Simulation summary

[SCAN] silicon(IV) oxide (space group P6₂22), (101̄0) biaxial strain, ε = +2%: calculated band gap = 6.07 eV [experiment: unstrained SiO2 (phase not stated): band gap = 9.0 eV (300 K)]